[r²SCAN] CaRh2Sn (space group P4/mmm): mean net atomic charge of Ca from Bader analysis = 1.26 e, mean net atomic charge of Rh from Bader analysis = -0.79 e, mean net atomic charge of Sn from Bader analysis = 0.32 e
[r²SCAN] tetragonal rubidium protactinium fluoride Rb2PaF6 (space group P4_2/mnm): mean net atomic charge of Rb from Bader analysis = 0.92 e, mean net atomic charge of Pa from Bader analysis = 2.88 e, mean net atomic charge of F from Bader analysis = -0.79 e
[r2SCAN+rVV10] Y6SbSe5 (space group C2/m): mean net atomic charge of Y from Bader analysis = 1.69 e, mean net atomic charge of Sb from Bader analysis = -1.87 e, mean net atomic charge of Se from Bader analysis = -1.66 e
[r²SCAN] rhombohedral intermetallic Ca2Y2In3 (space group R-3m): mean net atomic charge of Ca from Bader analysis = 1.29 e, mean net atomic charge of Y from Bader analysis = 1.44 e, mean net atomic charge of In from Bader analysis = -1.82 e
[r2SCAN+rVV10] rhombohedral indium tantalum chloride InTaCl6 (space group R-3m): mean net atomic charge of In from Bader analysis = 0.89 e, mean net atomic charge of Ta from Bader analysis = 2.61 e, mean net atomic charge of Cl from Bader analysis = -0.58 e
[r²SCAN] tetragonal intermetallic Y5Rh2In (space group I4/mcm): mean net atomic charge of Y from Bader analysis = 1.41 e, mean net atomic charge of Rh from Bader analysis = -2.34 e, mean net atomic charge of In from Bader analysis = -2.32 e
[r2SCAN+rVV10] monoclinic C4H14Cl2NO8Sm (space group P2_1): mean net atomic charge of N from Bader analysis = -1.13 e, mean net atomic charge of H from Bader analysis = 0.48 e, mean net atomic charge of Sm from Bader analysis = 2.38 e, mean net atomic charge of C from Bader analysis = 0.95 e, mean net atomic charge of O from Bader analysis = -1.28 e, mean net atomic charge of Cl from Bader analysis = -0.75 e
[r²SCAN] orthorhombic intermetallic Sc2Co3Ga5 (space group Ibam): mean net atomic charge of Sc from Bader analysis = 1.58 e, mean net atomic charge of Co from Bader analysis = -0.66 e, mean net atomic charge of Ga from Bader analysis = -0.24 e
[r2SCAN+U] NaPu2F6 (space group I4/mmm): mean net atomic charge of Na from Bader analysis = 0.92 e, mean net atomic charge of Pu from Bader analysis = 2.03 e, mean net atomic charge of F from Bader analysis = -0.83 e
[r²SCAN] tetragonal barium magnesium tin antimonide Ba2Mg4Sn3Sb (space group P-4m2): mean net atomic charge of Ba from Bader analysis = 1.26 e, mean net atomic charge of Mg from Bader analysis = 1.45 e, mean net atomic charge of Sn from Bader analysis = -2.26 e, mean net atomic charge of Sb from Bader analysis = -1.55 e
[r²SCAN] LaRhZn (space group P-62m): mean net atomic charge of La from Bader analysis = 1.36 e, mean net atomic charge of Rh from Bader analysis = -1.27 e, mean net atomic charge of Zn from Bader analysis = -0.09 e
[r2SCAN+rVV10] triclinic C8H12Cl2N4Zn (space group P-1): mean net atomic charge of Zn from Bader analysis = 1.22 e, mean net atomic charge of C from Bader analysis = 0.45 e, mean net atomic charge of N from Bader analysis = -1.26 e, mean net atomic charge of H from Bader analysis = 0.14 e, mean net atomic charge of Cl from Bader analysis = -0.71 e
[r²SCAN] La2Ru3PtGe4 (space group P-4m2): mean net atomic charge of La from Bader analysis = 1.59 e, mean net atomic charge of Ru from Bader analysis = -0.54 e, mean net atomic charge of Pt from Bader analysis = -1.02 e, mean net atomic charge of Ge from Bader analysis = -0.13 e
[r²SCAN] Rb4MgU3O12 (space group Im-3m): mean net atomic charge of Rb from Bader analysis = 0.85 e, mean net atomic charge of Mg from Bader analysis = 1.78 e, mean net atomic charge of U from Bader analysis = 2.97 e, mean net atomic charge of O from Bader analysis = -1.17 e
[r²SCAN] tetragonal Ir2La3B2N3 (space group I4/mmm): mean net atomic charge of La from Bader analysis = 1.79 e, mean net atomic charge of Ir from Bader analysis = -0.67 e, mean net atomic charge of B from Bader analysis = 0.89 e, mean net atomic charge of N from Bader analysis = -1.93 e
[r²SCAN] Sc2HfC2 (space group R-3m): mean net atomic charge of Sc from Bader analysis = 1.23 e, mean net atomic charge of Hf from Bader analysis = 2.04 e, mean net atomic charge of C from Bader analysis = -2.24 e
[r²SCAN] orthorhombic intermetallic V2MoCr3 (space group Cmmm): mean net atomic charge of V from Bader analysis = 0.53 e, mean net atomic charge of Mo from Bader analysis = -0.45 e, mean net atomic charge of Cr from Bader analysis = -0.21 e
[r²SCAN] ScHfSe3 (space group C2/m): mean net atomic charge of Sc from Bader analysis = 1.71 e, mean net atomic charge of Hf from Bader analysis = 1.98 e, mean net atomic charge of Se from Bader analysis = -1.23 e
[r²SCAN] rhombohedral rubidium indium gallium fluoride Rb2InGaF6 (space group R-3): mean net atomic charge of Rb from Bader analysis = 0.90 e, mean net atomic charge of In from Bader analysis = 0.97 e, mean net atomic charge of Ga from Bader analysis = 2.17 e, mean net atomic charge of F from Bader analysis = -0.82 e
[r2SCAN+rVV10] TlIBr4 (space group C2/c): mean net atomic charge of Tl from Bader analysis = 1.12 e, mean net atomic charge of I from Bader analysis = 0.26 e, mean net atomic charge of Br from Bader analysis = -0.35 e
[r²SCAN] monoclinic rubidium cobalt rhodium selenide RbCoRhSe3 (space group P2_1/m): mean net atomic charge of Rb from Bader analysis = 0.81 e, mean net atomic charge of Co from Bader analysis = 0.65 e, mean net atomic charge of Rh from Bader analysis = 0.35 e, mean net atomic charge of Se from Bader analysis = -0.60 e
[r²SCAN] rhombohedral magnesium ruthenium oxide Mg3RuO6 (space group R-3): mean net atomic charge of Mg from Bader analysis = 1.76 e, mean net atomic charge of Ru from Bader analysis = 2.29 e, mean net atomic charge of O from Bader analysis = -1.26 e
[r²SCAN] TiTa3Nb (space group C2/m): mean net atomic charge of Ti from Bader analysis = 1.02 e, mean net atomic charge of Ta from Bader analysis = -0.31 e, mean net atomic charge of Nb from Bader analysis = -0.08 e
[r²SCAN] La2Al (space group Pnma): mean net atomic charge of La from Bader analysis = 0.82 e, mean net atomic charge of Al from Bader analysis = -1.64 e